Calculated properties

According to ωB97X-D3(BJ), the gas-phase protolysis Sc(Me-amd)Cp2 + HCl → Sc(Me-amd)CpCl + CpH (Me-amd: N,N'-dimethylacetamidinate) has a length of the newly formed Sc–Cl bond in the first product of 2.34 Å, a Sc-Cl Mayer BO (bond formed, product 1) of 0.99, a Sc Hirshfeld charge (first product) of 0.47 e, an interatomic distance R(H-C) of the newly created bond in the second product of 1.11 Å and a Mayer bond order of the second product's new hydrogen–carbon bond of 0.92.

According to ωB97X-D3(BJ), the gas-phase reaction ScCl3 + CH3CH2OH → Sc(CH3CH2O)Cl2 + HCl has a bond length r(Sc–Cl) (reactant 1, reacting bond) of 2.27 Å, a Mayer bond order (MBO) of the reactive Sc–Cl bond in the first reactant of 1.09, a net charge on the Sc atom in reactant 1 by Hirshfeld partitioning of 0.70 e, a length of the reacting H–O bond in the second reactant of 0.96 Å and a Mayer bond order of the reacting H-O bond in the second reactant of 0.98.